Formula, Symmetry, Case, Method, Remark, Result
Pd₄La₂GeAs₃, C222, "substitutional silicon impurity at the arsenic site (5-fold site), on 1 of 9 sublattice sites", HSE06, -, energy of substitution 0.2 eV
Ca3SbBr3, Pm-3m, "Sn substituting for Sb, 1 in 4", SCAN0, -, computed largest gap near E_F 2.341 eV; computed gap between the highest occupied and lowest unoccupied levels 0.000 eV
SrSnHf2O6, R3, "neutral O vacancy (next to 2 Hf), 30-atom cell, from the pure elements", r2SCAN, -, formation energy E_f 6.7 eV
SnInMg₂Sr (100) surface, I4mm, 11.7 Å slab, AM05, doubtful: it includes the strain energy of another functional's geometry, specific surface energy 0.9 J m-2
WTa₈ (100) surface, I4/mmm, 19.6 Å slab, r²SCAN+SOC, -, specific surface energy 2.7 J m-2
Ti₅S₄ (110) surface, I4/m, 6.6 Å slab, MS1, doubtful: it includes the strain energy of another functional's geometry, specific surface energy 0.6 J m-2
PdRuO₄, -, "(010) thin film, approximately 10 Å in thickness, {110}-oriented in the parent tetragonal frame, nitrogen in place of the outermost oxygen", PBEsol+DMFT, -, long-time d-shell moment in the paramagnet (maximum over sites) 1.038 μ_B; max. d-shell μ_inst 1.792 μ_B
YLi₂CsBr₆, P1, "substitutional cadmium impurity at the lithium site (site 2 of 2), on 1 of 6 sublattice sites", r2SCAN, -, energy of substitution 3.1 eV
PtCoSe₄, P1, -, r²SCAN+rVV10, -, volume per atom 19 Å3/atom
PdAu5In2, Pbam, "neutral Au vacancy (site 2 of 3), 32-atom cell", r2SCAN, -, mean radial displacement of the defect's first coordination shell (positive outward) -0.067 angstrom; maximum change in position of a host atom 0.155 angstrom
gamma-TeO₂, -, "substitutional bromine impurity at the oxygen site (next to 1 Te), on 1 of 16 sublattice sites", HSE06, doubtful: two programs disagree under PBEsol, length of lattice vector b 5.272 angstrom
Mn₂WTa₃, P4/mmm, -, r2SCAN, -, volume per atom 15 Å3/atom
Ta2Fe3Co, -, "(10-10) film, about 12 Å thick (on the ordered crystal's own axes), with Mn for the outermost Fe", PBEsol, -, net magnetization 0.7 Bohr magnetons per atom
CuGeAsTe, R3m, "neutral arsenic self-interstitial, 28-atom supercell", HSE06, -, density of states within about 0.4 eV of the Fermi energy 0.287 states/eV per atom
Sn₄InPd₃La₂, P4̄m2, "neutral indium-on-tin antisite defect (site 1 of 3), 30-atom supercell", WC, -, density of states within about 0.4 eV of the Fermi energy 0.407 states/eV per atom
AgS₂, Fmmm, -, r²SCAN+D3(BJ), -, density of states within about 0.2 eV of the Fermi energy 0.142 states/eV per atom
Ge2SnCl8, C2/m, -, r²SCAN+rVV10, -, ΔH_f -1.0 eV atom⁻¹
1T-PtSe₂, -, -, HSEsol, -, density of states within about 0.4 eV of the Fermi energy 0.162 states/eV per atom
La3Pd, Pnma, -, rev-vdW-DF2, -, density of states within about 0.4 eV of the Fermi energy 1.186 states/eV per atom
perovskite SnCdO₃, -, "substitutional gallium impurity at the tin site, on 1 of 8 sublattice sites", mBEEF, -, total spin magnetic moment of the cell 0.993 μ_B; highest spin magnetic moment among all atomic sites 0.116 μ_B
InNb₆S₈, P3, "neutral indium-on-sulfur antisite defect (site 4 of 4), 30-atom cell, chemical potentials of the pure elements", r²SCAN+SOC, doubtful: it includes the strain energy of another functional's geometry, formation energy E_f 3.9 eV
Nb₁₀Si₇, P3̄1m, "neutral silicon vacancy defect (6-fold site), 34-atom supercell", PBEsol, "doubtful: the average over energy may be far from the value at the Fermi level itself, and can even change the other way", density of states within about 0.4 eV of the Fermi energy 0.609 states/eV per atom
1T-HfS₂, -, "2D form, 2 layers thick", MS2, -, CBM depth below vacuum 5.2 eV
Ta2Nb2W5, Immm, -, PET-OMat-S (machine-learned potential), -, ΔH_f -0.1 eV atom⁻¹
PtY₂Te (112̄0) surface, R3̄m, 6.1 Å slab, r²SCAN+D3(BJ), -, CBM depth below vacuum 3.1 eV
Pb4SnS4Se, C2, "In substituting for Sn, 1 in 5", PET-OMAD-S (machine-learned potential), -, energy of substitution 0.1 eV
Zn₁₀Cu₂Zr, P1̄, -, r²SCAN+SOC, -, density of states within about 0.4 eV of the Fermi energy 0.267 states/eV per atom
ZnCd₄S₃Se₂ (010) surface, Cm, 8.2 Å slab, HSE03, -, CBM depth below vacuum 3.9 eV
VTiGe (001) surface, P4/nmm, 21.0 Å slab, r2SCAN, -, mean distance to the closest neighbouring atom 2.564 angstrom; slab thickness between the outermost nuclei 18.66 angstrom; separation of the closest pair of atoms 2.526 angstrom
NaIrS2, P-3m1, "(11-20) surface, 7.3 Å film", HSE06, -, computed VBM–CBM gap 1.3 eV
TaCs₃O₄ (100) surface, I4̄2m, 15.3 Å slab, r2SCAN, -, specific surface energy 0.3 J m-2
HfBaSe₃ (001) surface, Cmcm, 7.8 Å slab, HSE06, -, computed VBM–CBM gap 1.9 eV